Calculated properties

the surface reaction hfac(ads) + CH3CH2OH(ads) → Hhfac(ads) + CH3CH2O(ads) on Ir(111) (Hhfac: hexafluoroacetylacetone (enol), hfac: hexafluoroacetylacetonate) was studied in optB88-vdW//rev-vdW-DF2 (remark: not checked against measurements), where its ΔEr (each adsorbed species calculated separately) equals 0.09 eV.
The reaction Si-F + H2O → Si-OH + HF of one molecule with one Si-F bond in fluorosilicate glass (SiOF) with 7% F (modelled as Si36F8O68) (at one 1.58 Å bond picked for a low transition state, with the attacked Si bonded to 1 F and 3 O, and the leaving F to 1 Si) was studied in PBE0-D3(BJ) on r²SCAN+rVV10 geometries (remark: the same calculation in r2SCAN+rVV10 missed its lab check on reaction energies; the glass is a bond-switching model), where its ΔE_rxn (vs. free molecule + empty glass, by-product removed to the gas phase, negative = favourable) equals 0.24 eV.
The reaction O-H* + Ru(dmpd)2 → O-Ru(dmpd)* + Hdmpd (Ru(dmpd)2 = bis(2,4-dimethylpentadienyl)ruthenium) at a full inhibitor layer of bis(dimethylamino)dimethylsilane (bound by SiMe2(NMe2)2 + H* → SiC4H12N* + C2H7N; 0.7 per nm²) on methyl-functionalized amorphous SiO2 (model of SiOCH) with 2.8 Si-CH3/nm² and 1.4 OH/nm² (supercell area of 1.45 nm²) was studied in r²SCAN+rVV10 (remark: not checked against measurements; one patch of a glass that a learned potential made; the slab may have a lower form), where its adsorbed-product state energy with respect to the isolated reactants equals 1.76 eV and its net reaction energy with reactants and products at infinite separation equals 1.48 eV.
Within r²SCAN+rVV10//rev-vdW-DF2, H abstraction from SiH3OC(CH3)(CHC(CH3)(O))* by the Ru/Si-terminated CsCl-type RuSi(110) surface to give SiH2OC(CH3)(CHC(CH3)(O))* and H* (remark: not checked against measurements; a lower, chelated state may have been missed) is found to have a ΔEr (each adsorbed species calculated separately) of -0.12 eV.
AlH(CH3)Cl* → AlH(CH3)* + Cl* on Al/Ni-terminated NiAl(110) was studied in r²SCAN+rVV10//rev-vdW-DF2 (remark: this method puts whole depositions too far uphill), where its ΔEr (each adsorbed species calculated separately) equals 0.35 eV.
the reaction HCl* → Cl* + H* on Mo(110) precovered with 8.0 N per nm² (1.12 nm² cell) was studied in r²SCAN+rVV10//rev-vdW-DF2 (remark: not checked against measurements; an adsorbed state may be short-lived), where its ΔEr (each adsorbed species calculated separately) equals -1.29 eV.
the reaction NH3* + F* → NH2* + HF* on Al/Ir-terminated IrAl(110) was studied in RPBE//rev-vdW-DF2 (remark: not checked against measurements), where its ΔEr (each adsorbed species calculated separately) equals 0.89 eV.
Within r²SCAN+rVV10, the etch step (*Ge)(*GeH)(*Si)SiH + H(g) → (*GeH)(*Si)SiH2 + *Ge• (H• breaking the Si-Ge back bond, from the Si side) on Si0.5Ge0.5(100)-(2×1), with one H on each dimer atom (at a site with one Si that starts bonded to H at 1.49, Si at 2.36, Ge at 2.40 and Ge at 2.45 Å, whose 2.40 Å bond breaks, 1.22 nm² cell) (remark: not checked against measurements; one random arrangement of the alloy) is found to have a reaction energy ΔEr (product relative to isolated reactants) of -1.10 eV.
Within rev-vdW-DF2, the step in which adsorbed MoF5 and adsorbed SiH3 react to give adsorbed MoF4 and adsorbed SiH3F on Si-terminated Mo3Si(110) (remark: this method puts whole depositions too far uphill; a bond is so stretched that an adsorbate may be little more than its pieces) is found to have a ΔEr (each adsorbed species calculated separately) of -1.02 eV.
The etch step (*Si)SiF3 + H(g) → *Si• + SiHF3(g) (H• breaking the last Si-Si back bond) on Si(111), with one H on each top Si atom (1.15 nm² cell) was studied in HSE06-D3(BJ)//r²SCAN+rVV10 with a CCSD(T) cluster correction (remark: not checked against measurements), where its reaction energy ΔE = E(separated products) − E(separated reactants) equals -1.06 eV, its reaction energy before product desorption, relative to the separated reactants equals -1.27 eV and its desorption energy (E_des) of the gas-phase product equals 0.21 eV.
Within rev-vdW-DF2, adsorbed Ru(C2H5)F4 + adsorbed H → adsorbed RuF4 + adsorbed C2H6 on Al-terminated RuAl(100) (remark: this method puts whole depositions too far uphill) is found to have a ΔEr (each adsorbed species calculated separately) of -0.27 eV.
the reaction Co(tmeda)Cl* → Co(tmeda)* + Cl* on Si-terminated CoSi2(111) (tmeda: tetramethylethylenediamine) was studied in RPBE//rev-vdW-DF2 (remark: this method puts whole depositions too far uphill), where its ΔEr (each adsorbed species calculated separately) equals -0.45 eV.
Within ωB97M-V//r²SCAN+rVV10, the reaction [C4H10O3P]H* + Hf(NMe2)4 → [C4H10O3P]Hf(NMe2)3* + HNMe2 (Hf(NMe2)4 = tetrakis(dimethylamido)hafnium) at a full inhibitor layer of butylphosphonic acid (bound by BuPO3H2 + OH* → PC4H10O3* + H2O; 4.5 per nm²), less one molecule per cell, on m-ZrO2(-111) hydroxylated with 4.5 bridging OH nm⁻² (supercell area of 1.33 nm²) (remark: not checked against measurements; a chelated product may be lower; the reference layer relaxed to a lower form) is found to have an adsorbed-product state energy with respect to the isolated reactants of -2.28 eV and a net reaction energy with reactants and products at infinite separation of -1.35 eV.
The reaction HfCl4 → HfCl3* + Cl* at a full inhibitor layer of diethyl disulfide (bound by Et2S2 → 2 C2H5S*; 2.7 per nm²) on clean W(110) (supercell area of 1.48 nm²) was studied in r²SCAN+rVV10 (remark: not checked against measurements; the inhibitors move aside, over an unknown barrier), where its adsorbed-product state energy with respect to the isolated reactants equals -0.63 eV.
acac* + CH3OH* → Hacac* + CH3O* on Ru(0001) (Hacac: acetylacetone (enol), acac: acetylacetonate) was studied in rev-vdW-DF2 (remark: not checked against measurements), where its ΔEr (each adsorbed species calculated separately) equals -0.11 eV.
SiClF2_ad → SiF2_ad + Cl_ad on IrSi (011) (Si-terminated, axes b < a < c) was studied in rev-vdW-DF2 (remark: not checked against measurements), where its ΔEr (each adsorbed species calculated separately) equals -0.53 eV.